Computed values

Compound & Space group & Method & Bulk modulus [GPa] \\
\hline
VMoGaC & P$\bar{6}$m2, #187 & DFT-r2SCAN & 197 \\
ScIr$_2$Zn & P4/mmm, #123 & DFT-r2SCAN & 199 \\
BaNiIrSi2 & I-4m2 & DFT-r2SCAN & 73 \\
CoMn$_2$TiO$_6$ & R3, #146 & r²SCAN+U & 187 \\
Mn$_4$Al$_{13}$Si$_4$ & F$\bar{4}$3m, #216 & DFT-r2SCAN & 106 \\
AgCoPO$_4$ & I$\bar{4}$, #82 & r²SCAN+U & 79 \\
BaSr$_2$Ga & I4/mmm, #139 & DFT-r2SCAN & 17 \\
Ca$_{12}$Zn$_6$In & Im$\bar{3}$, #204 & DFT-r2SCAN & 27 \\
Y2In & P63/mmc & DFT-r2SCAN & 57 \\
LaRuPdSi2 & I-4m2 & DFT-r2SCAN & 129 \\
ScCo$_2$NiB & P4/mmm, #123 & DFT-r2SCAN & 151 \\
BaIn2Te4 & Cccm & r²SCAN+rVV10 & 24 \\
Mg$_3$Ag$_2$ & I4/mmm, #139 & DFT-r2SCAN & 61 \\
thiospinel CuFeCr$_4$S$_8$ & - & DFT-r2SCAN & 95 \\
Sc$_4$Cu$_2$ZnAl & R$\bar{3}$m, #166 & DFT-r2SCAN & 88 \\
C$_5$H$_4$AgF$_3$N$_2$O$_3$S & C2/c, #15 & r²SCAN+rVV10 & 15 \\
Fe$_3$Co$_2$Ir$_3$ & Pmmm, #47 & DFT-r2SCAN & 234 \\
YCuGa & P-6m2 & DFT-r2SCAN & 88 \\
NiMn2Se4 & C2/m & DFT-r2SCAN & 66 \\
Ba$_3$In$_2$O$_4$S$_2$ & I4/mmm, #139 & DFT-r2SCAN & 74 \\
HfTi2Pd & P4mm & DFT-r2SCAN & 136 \\
SrSn$_3$Se$_4$ & Cmmm, #65 & r²SCAN+rVV10 & 53 \\
CaPt$_4$In$_6$ & I$\bar{4}$2m, #121 & DFT-r2SCAN & 105 \\
TaVW$_6$ & P4/mmm, #123 & DFT-r2SCAN & 291 \\
TeS$_2$ & C2, #5 & r²SCAN+rVV10 & 19 \\
Sr$_{11}$Ge$_4$N$_6$ & P4/nbm, #125 & DFT-r2SCAN & 47 \\
Ba$_2$IrAu & P2$_1$/m, #11 & DFT-r2SCAN & 38 \\
TmZnSn$_2$ & P4/nmm, #129 & DFT-r2SCAN & 70 \\
NbMoAs$_4$ & Cm, #8 & DFT-r2SCAN & 140 \\
Ag3Au4Al & P4/mmm & DFT-r2SCAN & 128 \\
Mg4Sc3S8 & C2/m & DFT-r2SCAN & 82 \\
La3Rh2 & R-3 & DFT-r2SCAN & 57 \\